First-principles data

compound & symmetry & case & theory & result \\
\hline
Cr2SbTe & P-6m2 & - & LDA & D(E) averaged from about 0.2 eV below to about 0.2 eV above E_F 0.693 states/eV per atom; average Fermi velocity 3.612 10⁵ m/s; spin polarization near the Fermi level 25.68 %; largest on-site spin moment 2.703 μ_B \\
TiO2 & P3221, #154 & (11-20) biaxial strain, ε = +1.2% & Buckingham (force field) & total energy per atom referenced to zero strain 1.169 meV/atom; direction-averaged in-plane stress σ_ip (positive for tension) 0.745 GPa \\